DFT results

TaNb4Mo (space group Cmmm), +1% strain applied along the [100] axis / LDA / mean density of states in a window of roughly ±0.2 eV centred on EF 1.219 states/eV per atom
NiCu5 (space group P2/m) / PBEsol+SOC / mean density of states in a window of roughly ±0.2 eV centred on EF 0.435 states/eV per atom
As2O2Se (space group I4/mmm) / optB88-vdW / mean density of states in a window of roughly ±0.2 eV centred on EF 0.079 states/eV per atom
MgRh2NiC (space group P4/mmm) / HSE06 / mean density of states in a window of roughly ±0.2 eV centred on EF 0.077 states/eV per atom / arithmetic mean of the Voigt and Reuss shear moduli 103.2 GPa / Hill-averaged Young's modulus 267.1 GPa / elastic modulus C11 410.8 GPa / elastic modulus C12 150.7 GPa / elastic modulus C13 122.8 GPa
LaCo2Ga2 (space group I4/mmm) / r2SCAN+rVV10 / mean density of states in a window of roughly ±0.2 eV centred on EF 0.470 states/eV per atom
LaCu2Al (space group R-3m) / GGA-PBEsol / mean density of states in a window of roughly ±0.2 eV centred on EF 0.728 states/eV per atom / average Fermi velocity 3.758 10⁵ m/s / arithmetic mean of the Voigt and Reuss shear moduli 30.48 GPa / Hill-averaged Young's modulus 81.01 GPa / elastic modulus C11 152.4 GPa / elastic modulus C12 55.36 GPa
Cu3AsS4 (space group P-43m) / LDA / mean density of states in a window of roughly ±0.2 eV centred on EF 0.281 states/eV per atom
Ta3Zr5 (space group P4/mmm) / r2SCAN+D3(BJ)+SOC / mean density of states in a window of roughly ±0.2 eV centred on EF 1.588 states/eV per atom